formula & space group & method & remark & energy of NH3's fragments side by side in r2SCAN [eV] \\
\hline
La$_{4}$Co$_{2}$Sn$_{5}$(001) & Amm2 & r2SCAN & on the La side of (001), next to La & -0.80 \\